DFT results

r2SCAN predicts that cubic Ta4Ni25 in I-43m has a bulk modulus of 221 GPa.

r2SCAN gives cubic NaFe7Co16Sn7P in F-43m a formation energy of 0.0 eV per atom.